Q: What does PBEsol on HSE06 geometries give for a nearest-neighbor Vac(C)–Be(C) pair in cubic diamond (C) (charge -1, spin 1/2, about Cs symmetry, nucleus: C with 4 C at 1.54 to 1.55 Å, 2.45 Å from the atom with the most spin)?
A: The isotropic ¹³C hyperfine coupling a is 23.3 MHz, the axial ¹³C hyperfine coupling b (A∥ = a + 2b) is 3.57 MHz and the net spin on the atom (in its Voronoi cell) is 0.028 electrons.

Q: What does DD-PBE0 on HSE06 geometries give for Ga on Si's site next to a vacancy of C in 4H-SiC (P63mc) (4H polytype, charge 0, spin 1/2, on the hexagonal site of Si and the quasi-cubic site of C, about Cs symmetry, nucleus: C with 4 Si at 1.88 to 1.91 Å, 1.89 Å from the atom with the most spin)?
A: The isotropic ¹³C hyperfine coupling a is 24.4 MHz, the axial ¹³C hyperfine coupling b (A∥ = a + 2b) is 2.25 MHz and the net spin on the atom (in its Voronoi cell) is 0.027 electrons.